Computed values

[transition-state theory on r²SCAN+rVV10] (0001)-oriented beta-Si₃N₄ with surface concentrations of 6.0 NH₂/nm2 and 6.0 NH/nm2, reaction N-H* + In(NMe2)3 → N-In(NMe2)2* + HNMe2 (first ligand exchange), 1.50 nm² cell (remark: this method missed its lab check on barriers): log10 of the rate constant of crossing the barrier in s⁻¹ (from the adsorbed state, 100 °C) = 7.3, log10 of the rate constant of crossing the barrier in s⁻¹ (from the adsorbed state, 200 °C) = 8.5, log10 of the rate constant of crossing the barrier in s⁻¹ (from the adsorbed state, 300 °C) = 9.2, log10 of the rate constant of crossing the barrier in s⁻¹ (from the adsorbed state, 400 °C) = 9.8
[transition-state theory on r²SCAN+rVV10] α-cristobalite SiO₂(101) terminated by 4.9 non-geminal single silanol groups per nm², reaction O-Sb(OEt)2* + H2S → O-Sb(OEt)(SH)* + EtOH (co-reactant's ligand exchange; following O-H* + Sb(OEt)3 → O-Sb(OEt)2* + EtOH; the grafted Sb is bonded to one O of the surface), 1.63 nm² cell (remark: this method missed its lab check on barriers): log10 of the rate constant of crossing the barrier in s⁻¹ (from the adsorbed state, 300 °C) = 8.1, log10 of the rate constant of crossing the barrier in s⁻¹ (from the adsorbed state, 400 °C) = 8.5